{"compound": "amorphous mixed oxide of indium, gallium and zinc in the atomic proportions 1:3:2", "system": "O atom (bonded to 2 Ga and 1 Zn; 3.82 Å from the defect) at interstitial H (charge -1; as a hydroxyl; nearest metals Ga at 2.5 Å, Zn at 2.5 Å, Zn at 2.6 Å, Ga at 2.7 Å and In at 2.9 Å)", "method": "r²SCAN", "remark": "such values missed their lab check; a learned potential made the glass; metals trap two of the electrons, and in HSE06 such forms are almost never as stable as charge +1; includes a lasting rearrangement of the glass; the sign means little, as η is near 1", "quadrupole coupling C_Q of ¹⁷O [MHz]": 5.57, "field-gradient asymmetry η": 0.94}
{"compound": "3C-SiC", "system": "gold-on-silicon substitution (AuSi), 3C polytype, charge -2, spin 1/2, about Cs symmetry, nucleus: C with 4 Si at 1.87 to 1.91 Å, 2.92 Å from the atom with the most spin, mean of 2 alike", "method": "DD-PBE0 on HSE06 geometries", "isotropic ¹³C hyperfine coupling a [MHz]": 15.4, "axial ¹³C hyperfine coupling b (A∥ = a + 2b) [MHz]": 2.95, "net spin on the atom (in its Voronoi cell) [electrons]": 0.028}
{"compound": "reaction Al(acac)(CH3)* → Al(CH3)* + acac* on Al/Cu-terminated θ-CuAl2(101)", "system": "acac: acetylacetonate", "method": "harmonic transition-state theory on RPBE//rev-vdW-DF2", "remark": "a much lower path may exist; DFT didn't follow the whole path", "log10 of the forward rate constant in s⁻¹ (200 °C)": 4.8, "log10 of the forward rate constant in s⁻¹ (300 °C)": 6.6, "log10 of the forward rate constant in s⁻¹ (400 °C)": 7.9, "log10 of the backward rate constant in s⁻¹ (300 °C, per site at unit coverages)": 5.6}
{"compound": "amorphous ternary oxide containing gallium and zinc in a mole ratio of 1 to 5", "system": "O atom (bonded to 4 Zn; 2.90 Å from the defect) at an O vacancy holding one H (charge +1; as H on metal; the missing O was bonded to 2 Ga and 1 Zn; nearest metals Ga at 1.7 Å, Zn at 2.0 Å, Ga at 2.9 Å, Zn at 3.1 Å and Ga at 3.4 Å)", "method": "LAK on r2SCAN geometries", "remark": "such values missed their lab check; a learned potential made the glass", "quadrupole coupling C_Q of ¹⁷O [MHz]": 2.52}
{"compound": "α-AlF3(11-20)", "system": "ligand transfer F* + Si(CH3)4 → CH3* + SiF(CH3)3, which hands CH3 to a top Al atom (originally bonded to 5 F), 1.39 nm² cell", "method": "RPBE//r2SCAN+rVV10", "remark": "r2SCAN+rVV10 missed its lab check on barriers; a more strongly bound state lies off this path", "overall barrier (largest rise from any state to a later one, desorption included) [eV]": 1.64}
{"compound": "amorphous mixed oxide of indium, gallium and zinc in the atomic proportions 2:3:1", "system": "O atom (bonded to 1 In and 2 Ga; 3.41 Å from the defect) at an O vacancy holding two H (charge 0; as two H on metals; the missing O was bonded to 1 In and 2 Ga; nearest metals Ga at 1.8 Å, In at 2.2 Å, Ga at 2.4 Å, Ga at 3.4 Å and Ga at 3.8 Å)", "method": "HSE06 on r2SCAN geometries", "remark": "such values missed their lab check; a learned potential made the glass", "quadrupole coupling C_Q of ¹⁷O [MHz]": 6.20}
{"compound": "gallium nitride (GaN)", "system": "boron-on-gallium substitution next to an iron-on-gallium substitution (BGa–FeGa), charge +1, spin 3, about C1 symmetry, nucleus: Ga with 4 N at 1.95 to 1.96 Å, 3.23 Å from the atom with the most spin", "method": "PBEsol on HSE06 geometries", "remark": "a state with opposed spins is lower; not HSE06's ground state", "quadrupole coupling eQVzz/h of ⁶⁹Ga [MHz]": -2.68, "net spin on the atom (in its Voronoi cell) [electrons]": 0.015}
{"compound": "monoclinic ZrO₂(-111) hydroxylated to 4.5 bridged OH groups/nm²", "system": "intact adsorbed SiF4, at a coverage of 0.75/nm²", "method": "r2SCAN on r2SCAN+rVV10 geometries", "remark": "a bond of the surface opens", "shift of the vacuum level by the adsorbate (relative to the adsorbate-free surface) [eV]": 0.85}